Computed values

Formula & Space group & Case & Theory & ρλ figure of merit for basal-plane transport [10⁻¹⁶ Ω m²] & ρ0λ along c [10⁻¹⁶ Ω m²] & Mean in-plane stress (negative in compression) [GPa] \\
\hline
dibarium nitride & #166 & +3% biaxial strain parallel to (0001) & PBEsol & 24.87 & 87.71 & 1.776 \\